Calculated properties

CoNi3GeSi3 in Pm, +4.5% shear strain between [100] and [010]; PBE; mean density of states in a window of roughly ±0.2 eV centred on EF 0.282 states/eV per atom
MnNiP (manganese nickel phosphide) in P-62m, +1.6% equibiaxial strain in (10-10); LDA; mean density of states in a window of roughly ±0.2 eV centred on EF 0.623 states/eV per atom; spin polarisation of the electronic states near the Fermi level -50.30 %; highest spin magnetic moment among all atomic sites 2.595 μB
PtNiCu2Al4 in Pmmm, -1% biaxial strain in the (001) plane; PBEsol; mean density of states in a window of roughly ±0.2 eV centred on EF 0.251 states/eV per atom; strain energy 1.008 meV atom⁻¹; avg. in-plane stress (+ = tension) -1.082 GPa
Pt3Ni3Sn2 in P-4m2; PBEsol (remark: doubtful); mean density of states in a window of roughly ±0.2 eV centred on EF 0.396 states/eV per atom
Ni4AgCuSn2 in P4/mmm, -1% uniaxial strain along [100]; PBE; mean density of states in a window of roughly ±0.2 eV centred on EF 0.648 states/eV per atom
NbMo intermetallic in Pm-3m; MS2; mean density of states in a window of roughly ±0.2 eV centred on EF 0.572 states/eV per atom; average Fermi velocity 8.562 10⁵ m/s
GaAlNAs in Pmm2, on the lattice of GaAlNP; r2SCAN+D3(BJ); mean density of states in a window of roughly ±0.2 eV centred on EF 0.099 states/eV per atom
Co2SSb2O in Pm, -1.5% biaxial strain in the (010) plane; PBE (remark: doubtful); mean density of states in a window of roughly ±0.2 eV centred on EF 0.215 states/eV per atom
ZrTiCoSi2 (zirconium titanium cobalt silicide) in I-4m2; PW91; mean density of states in a window of roughly ±0.2 eV centred on EF 0.877 states/eV per atom; spin polarisation of the electronic states near the Fermi level 39.57 %; highest spin magnetic moment among all atomic sites 0.737 μB
α-SnO in P4/nmm; LDA; mean density of states in a window of roughly ±0.2 eV centred on EF 0.058 states/eV per atom
ordered Hf0.2Zr0.4Ti0.4N in I4/mmm, +2.4% equibiaxial strain in (110); PBE; mean density of states in a window of roughly ±0.2 eV centred on EF 0.425 states/eV per atom; strain energy 21.38 meV atom⁻¹; avg. in-plane stress (+ = tension) 12.18 GPa
HfCo2Si (hafnium cobalt silicide) in P4/mmm, uniaxial [110] strain of +0.5%; rev-vdW-DF2; mean density of states in a window of roughly ±0.2 eV centred on EF 0.694 states/eV per atom
cubic BaPbO3 in Pm-3m; r2SCAN (remark: doubtful); mean density of states in a window of roughly ±0.2 eV centred on EF 0.101 states/eV per atom
Hf4ZrC4O in R3m; optB88-vdW; mean density of states in a window of roughly ±0.2 eV centred on EF 0.273 states/eV per atom
L11 PdPt; PBE; mean density of states in a window of roughly ±0.2 eV centred on EF 1.951 states/eV per atom; average Fermi velocity 3.274 10⁵ m/s
B2 MgSc, +2% [110] uniaxial strain, lateral dimensions fixed; PBEsol; mean density of states in a window of roughly ±0.2 eV centred on EF 1.250 states/eV per atom; average Fermi velocity 3.032 10⁵ m/s; strain energy 2.971 meV atom⁻¹; axial stress under uniaxial loading (tensile positive) 2.101 GPa
Ti2SiGe in C2/m, +2.4% biaxial strain in the (001) plane; PBE+SOC; mean density of states in a window of roughly ±0.2 eV centred on EF 0.560 states/eV per atom
CoNi4Cu5 intermetallic in P-6m2, -1.5% equibiaxial strain in (0001); AM05; mean density of states in a window of roughly ±0.2 eV centred on EF 0.918 states/eV per atom; spin polarisation of the electronic states near the Fermi level -24.08 %; highest spin magnetic moment among all atomic sites 1.505 μB
GeSiCSn in Pmm2, P = 3 GPa; PBEsol; mean density of states in a window of roughly ±0.2 eV centred on EF 0.254 states/eV per atom; average Fermi velocity 8.560 10⁵ m/s
D022 TiAl3 in I4/mmm, +1.5% equibiaxial strain in (001); PBEsol; mean density of states in a window of roughly ±0.2 eV centred on EF 0.482 states/eV per atom; average Fermi velocity 4.283 10⁵ m/s; strain energy 5.190 meV atom⁻¹; avg. in-plane stress (+ = tension) 3.814 GPa
Mg5LaY4 intermetallic in P4/mmm; PBE; mean density of states in a window of roughly ±0.2 eV centred on EF 1.238 states/eV per atom
KSrNbTaO6 in F-43m, constrained to the KSrNbBiO6 lattice; AM05; mean density of states in a window of roughly ±0.2 eV centred on EF 0.206 states/eV per atom
CuSbCl2I2 in P3m1, P = 3 GPa; LDA; mean density of states in a window of roughly ±0.2 eV centred on EF 0.526 states/eV per atom
NiAs-type MoN in P63/mmc, +2% biaxial strain in the (0001) plane; PBE; mean density of states in a window of roughly ±0.2 eV centred on EF 0.483 states/eV per atom; average Fermi velocity 6.733 10⁵ m/s; strain energy 15.38 meV atom⁻¹; avg. in-plane stress (+ = tension) 11.56 GPa